DFT results

## adsorbate-free Si(001)-(2×1), reaction H2Se(g) → SeH* + H* (dissociative adsorption) at facing atoms of two dimer rows (bare Si and bare Si), 2.36 nm² cell
r²SCAN+rVV10 results
remark: a state with two lone dangling bonds may have a lower, spin-polarized form
Se–Si distance for the bond formed in the reaction, in the product: 2.30 Å
H–Si distance for the bond formed in the reaction, in the product: 1.49 Å